Simulation summary

TiPSe, slab cut parallel to the (001) plane, ≈12-Å-thick layer with the outermost Se substituted by S, indices in the ordered crystal's lattice basis by DFT (r2SCAN) => density of states within about 0.2 eV of the Fermi level 0.407 states/eV per atom